DFT results

non-crystalline In–Ga–Zn oxide with [In]:[Ga]:[Zn] = 2:3:1, O atom (bonded to 2 In and 1 Ga; 2.78 Å from the defect) at an O vacancy (charge 0; the missing O was bonded to 2 In, 1 Ga and 1 Zn; nearest metals In at 1.9 Å, Ga at 2.2 Å, Zn at 2.4 Å, In at 2.8 Å and Ga at 3.5 Å) by r²SCAN (remark: not checked against measurements; a learned potential made the glass; with the core hole its sign may differ) => ΔEB(O 1s, initial state) with respect to the pristine-film O average 0.08 eV, initial-state O 1s core-level shift (CLS) from the same atom's binding energy in the pristine structure 0.22 eV
non-crystalline In–Ga–Zn oxide with [In]:[Ga]:[Zn] = 1:3:2, O atom (bonded to 2 Ga and 1 Zn; 2.79 Å from the defect) at an O vacancy (charge +2; the missing O was bonded to 2 Ga and 1 Zn; nearest metals Ga at 2.0 Å, Zn at 2.2 Å, Ga at 2.2 Å, Ga at 2.9 Å and Ga at 2.9 Å) by r²SCAN (remark: not checked against measurements; a learned potential made the glass; without the cell's charged background, about 0.2 eV higher per unit of positive charge; with the core hole its sign may differ) => ΔEB(O 1s, initial state) with respect to the pristine-film O average 0.36 eV, initial-state O 1s core-level shift (CLS) from the same atom's binding energy in the pristine structure 0.38 eV